Simulation summary

Crystal	Symmetry	Case	Theory	Remark	Result
ZrSiO4	I41/amd	N on O's site next to P on Si's site	r2SCAN	-	pair binding energy ($\mathrm{N_{O}}^{•}$ + $\mathrm{P_{Si}}^{•}$ ⇌ ($\mathrm{N_{O}}$–$\mathrm{P_{Si}}$)$^{••}$, isolated defects minus complex) -0.32 eV; pair binding energy ($\mathrm{N_{O}}^{×}$ + $\mathrm{P_{Si}}^{•}$ ⇌ ($\mathrm{N_{O}}$–$\mathrm{P_{Si}}$)$^{•}$, isolated defects minus complex) 0.25 eV; pair binding energy ($\mathrm{N_{O}}$′ + $\mathrm{P_{Si}}^{•}$ ⇌ ($\mathrm{N_{O}}$–$\mathrm{P_{Si}}$)$^{×}$, isolated defects minus complex) 1.02 eV; pair binding energy ($\mathrm{N_{O}}$′ + $\mathrm{P_{Si}}$′ ⇌ ($\mathrm{N_{O}}$–$\mathrm{P_{Si}}$)′′, isolated defects minus complex) 0.20 eV
Nb2PS10	P21212	(010) surface, ending in S over 4 S	r²SCAN+rVV10	-	E$_{vac}$ − E$_F$ 5.82 eV
orthorhombic perovskite SrZrO$_3$	Pnma, orthorhombic	substitutional Cr impurity at the Zr site	r²SCAN with HSE06 band edges	-	spectral width of the emission at room temperature (e⁻ capture, initial q = 0) 0.67 eV
Ti$_x$Ir$_{1-x}$O$_2$ (x = 0.938)	Pbca, orthorhombic	random alloy	r2SCAN	-	mean abs. μ$_{spin}$ in Ir spheres 0.44 Bohr magnetons
ferroelectric orthorhombic HfO$_2$	-	substitutional Zr impurity at the Hf site paired with a Hf vacancy	HSE06	Zr_Hf–v_Hf(-4) may not be converged; Zr_Hf–v_Hf can rearrange into a lower defect	ε(2−/4−) − E$_v$ 2.00 eV; E$_c$ − ε(2−/4−) 4.08 eV
MgCd$_4$S$_5$	I$\bar{4}$, tetragonal	S interstitial, at the defect's most favorable μ limit	r²SCAN+rVV10 with HSE06 band edges	-	formation energy (E$_F$ = E$_g$/2) 1.48 eV
cubic CaF$_2$	-	substitutional O impurity at the F site	HSE06	the host may rearrange around O_F(+1)	spin magnetic moment in the +1 charge state 0 Bohr magnetons
ZnTe0.378Se0.622	F-43m	random alloy	r²SCAN+rVV10	-	cell volume per atom 24.5 Å³ per atom
HfSe$_{2.667}$S$_{0.333}$	P2$_1$/m, monoclinic	random alloy	r²SCAN+rVV10	-	enthalpy of formation -1.19 eV atom⁻¹
VInO$_3$	C2/c, monoclinic	random alloy	r²SCAN+U	-	mixing energy per atom (ΔE$_{mix}$) 51.1 meV atom⁻¹; Ω (regular solution model) 0.511 eV per shared site; D$_{calc}$ 6.19 g/cm^3; departure of the cell volume from Vegard's law (positive if larger) 0.6 %
Y$_3$Pt$_2$Ga$_9$(0 1 1) surface	Immm, orthorhombic	terminated by a half-occupied layer of Ga, with Ga and Y beneath	r2SCAN	-	Δz of surface Ga (positive away from the slab center) -0.39 angstrom
C$_8$H$_8$Cu$_2$N$_8$	P2$_1$/c, monoclinic	H vacancy, 4e (0.07, 0.01, 0.85), μ$_i$ from equilibrium with the host's decomposition phases	r²SCAN+rVV10 with HSE06 band edges	further charges may be stable	E$_{form}$ at the VBM (q = 0) 1.55 eV; E$_{form}$ at the VBM (q = -1) 4.26 eV
Ge	-	interstitial As ($\mathrm{As_{i}}$) diffusion, q = +1	HSE06	-	migration barrier for 3D percolation 0.21 eV
YAl$_3$N$_4$	Cm, monoclinic	N vacancy, Wyckoff position 2a (0.57, 0, 0.27)	r²SCAN with HSE06 band edges	further charges may be stable	spectral width of the emission at room temperature (e⁻ capture, initial q = +2) 0.55 eV
Sr$_2$Hf$_3$O$_8$	C2/m, monoclinic	substitutional Li impurity at the Sr site	HSE06	further charges may be stable	ε(+/−) − E$_v$ 0.87 eV; E$_c$ − ε(+/−) 5.08 eV
MoFe$_2$P$_{12}$	Pbcn, orthorhombic	substitutional S impurity at the P site, Wyckoff position 8d at (0.2, 0.03, 0.5), chemical potential limit that minimizes the defect formation energy	r²SCAN with HSE06 band edges	further charges may be stable	E$_{form}$ at the VBM (q = +1) 0.27 eV; E$_{form}$ at the VBM (q = 0) 0.89 eV
Ti$_3$B$_4$	Immm, orthorhombic	B vacancy ($\mathrm{V_{B}}$) diffusion, path: the easiest	r²SCAN on a learned potential's paths	-	migration energy 1.68 eV
Ba$_2$In$_5$P$_5$	Pnma, orthorhombic	substitutional S impurity at the P site, multiplicity 4, Wyckoff letter c, fractional position 0.38, 0.25, 0.51	DD-RSH-CAM	-	ε(+/0) − E$_v$ 0.81 eV; E$_c$ − ε(+/0) 0.02 eV
ZnBeSe$_2$(0 0 1) surface	P$\bar{4}$m2, tetragonal	terminated by a half-occupied layer of Be, with Se beneath	r2SCAN	-	Δz of surface Be (positive away from the slab center) -1.11 angstrom
W$_7$MoSe$_{16}$	P$\bar{6}$m2, hexagonal	Se on the Mo site	DD-RSH-CAM	-	ε(+/0) − E$_v$ 0.10 eV; E$_c$ − ε(+/0) 1.37 eV; ε(0/−) − E$_v$ 0.96 eV; E$_c$ − ε(0/−) 0.52 eV
ScTiN$_2$(1 0 0) surface	P4/mmm, tetragonal	terminated by a half-occupied layer of ScN, with TiN beneath	r2SCAN	-	Δz of surface Sc (positive away from the slab center) -0.13 angstrom; Δz of surface N (positive away from the slab center) -0.22 angstrom
Ni3Sn-type La3Al	P63/mmc	neutral La vacancy, La-rich	r2SCAN	-	E$_f$ 0.74 eV
MgBeSi$_2$P$_4$	I$\bar{4}$, tetragonal	Mg vacancy, at the defect's most favorable μ limit	r²SCAN with HSE06 band edges	further charges may be stable	E$_{form}$ at the VBM (q = +3) 0.74 eV; E$_{form}$ at the VBM (q = +2) 1.10 eV; E$_{form}$ at the VBM (q = +1) 2.01 eV; E$_{form}$ at the VBM (q = 0) 2.55 eV; E$_{form}$ at the VBM (q = -1) 3.25 eV; E$_{form}$ at the VBM (q = -2) 4.53 eV
Ca(SCN)2	C2/c	Eu on Ca's site	HSE06	-	ε(+/0) − E$_v$ 0.92 eV; E$_c$ − ε(+/0) 3.68 eV
EuMgPb(0 0 1) surface	Pnma, orthorhombic	Eu-terminated, with Pb beneath	r2SCAN	-	E$_{vac}$ − E$_F$ 2.82 eV
Sr4Hf3SnO12	P-1	Li on Sr's site, site 2i at 0.01 0.52 0.25	r²SCAN with HSE06 band edges	-	spectral width of the emission at room temperature (e⁻ capture, initial q = 0) 0.65 eV
Mg$_3$Au(10$\bar{1}$0) surface	P$\bar{3}$c1, trigonal	Mg-terminated, with MgAu beneath	r2SCAN	-	direction-averaged surface stress (tensile positive) 0.8 N/m
YOF	Pnma, orthorhombic	Y interstitial	r²SCAN with HSE06 band edges	-	zero-phonon line (ZPL) for hole capture at q = +2 4.05 eV; relaxation energy for hole capture in charge state +2 1.05 eV; average vibrational quantum for hole capture by a center of charge +2 55 meV; classical barrier height E$_b$ for nonradiative h⁺ capture at q = +2 2.15 eV; luminescence band maximum for radiative capture of a hole by the defect with charge +2 3.00 eV; luminescence band width at room temperature for capture of a hole by the defect with charge +2 0.64 eV
TiAl3	I4/mmm	-	r2SCAN	-	cell volume per atom 15.6 Å³ per atom
CuCoF4	Cmmm	(110) surface, ending in F over Co and, on the other side, ending in F over Cu	r²SCAN+U	-	unoccupied surface-state position below the conduction band edge 0.32 eV; directionally averaged mean tensile surface stress f 1.9 N/m
chalcopyrite ZnSiAs$_2$	I$\bar{4}$2d, tetragonal	substitutional C impurity at the As site	r²SCAN with HSE06 band edges	-	ε(0/−) − E$_v$ 0.03 eV; E$_c$ − ε(0/−) 1.74 eV
ScFeB$_4$	Pbam, orthorhombic	neutral Sc vacancy, in the scandium-rich limit	r2SCAN	-	formation energy of the unrelaxed defect 5.18 eV; total magnetic moment change ΔM 0.0 Bohr magnetons